DFT results

r²SCAN on r²SCAN+rVV10 geometries gives a surface Hf atom (bonded to 3 O and 4 F, and to F of the adsorbate; 2.1 Å below the adsorbate-free surface's top heavy atom) beside intact adsorbed HF on fluorinated monoclinic HfO2(-111), with 18.3 F per nm² (coverage 0.76 per nm²) (remark: the surface is metastable, as it has a lower form; a bond of the surface opens) a ground-state Bader charge of Hf of 2.74 e and a Bader charge of Hf with the core hole (hole charge included) of 2.93 e.